We ran r²SCAN on Ga_Ti substitutional defect in amorphous TiN (arithmetic mean over sites) (remark: not checked against measurements; a learned potential made the glass) and found that its ΔE_sub, reference: bulk Ga, bulk Ti is 3.37 eV. When Sn substituting for one Ti atom 2.8 Å beneath the Si/Ti-terminated (131) surface of C54 TiSi2 (lattice parameters a < b < c) is calculated with RPBE on rescaled rev-vdW-DF2 geometries (remark: the same calculation in rev-vdW-DF2 missed its lab check on pure metals), the substitutional defect formation energy with chemical potentials from solid α-Sn and solid Ti is 4.17 eV and the energy of the impurity at this site relative to the same kind of site 4.6 Å deep (negative means more stable here) is 0.10 eV. We ran rev-vdW-DF2 on the Sc-terminated ScSi(010) slab with Zn substituted at one Sc site 4.8 Å below the surface (unit-cell axes c < a < b) (remark: this method missed its lab check on pure metals) and found that its substitutional energy of Zn at the Sc site (μ_Zn and μ_Sc from the pure solids) is 2.67 eV. We ran r2SCAN+rVV10 on rescaled rev-vdW-DF2 geometries on Sc in place of one Al atom in the top plane of the Al/Co-terminated CoAl(110) surface (remark: the same calculation in rev-vdW-DF2 missed its lab check on pure metals; the slab may have a lower magnetic state) and found that its substitutional energy of Sc at the Al site (μ_Sc and μ_Al from the pure solids) is -0.04 eV and its energy of the impurity at this site relative to the same kind of site 4.1 Å deep (negative means more stable here) is -0.97 eV.